Crystal & Symmetry & Functional & Shear modulus [GPa] & Tensile modulus [GPa] & Poisson's ratio & Density [g/cc] & K [GPa] & A^U \\
\hline
europium carbide (EuC2) & C2/c, monoclinic & r²SCAN & 28.9 & 73.2 & 0.27 & 5.76 & 51.7 & 3.5 \\
BaNiCu2 & R3m & r²SCAN & 23.4 & 62.5 & 0.34 & 6.54 & 62.0 & 4.9 \\
NdC6N9 & Cmcm & r²SCAN & 15.5 & 40.0 & 0.29 & 2.43 & 22.3 & 3.0 \\
barium silver arsenide (BaAg6As2) & P4/mmm, tetragonal & r²SCAN & 20.6 & 55.6 & 0.35 & 8.19 & 61.3 & 1.7 \\